DFT results

GFN1-xTB (tight binding) predicts that an atomically thin sheet of Nb1 S1 Se1 (biaxial in-plane strain ε = +1%) has a density of states within about 0.2 eV of the Fermi level of 1.553 states/eV per atom, an energy relative to the unstrained cell of 1.603 meV/atom and a mean in-plane stress, positive in tension of 0.691 N/m.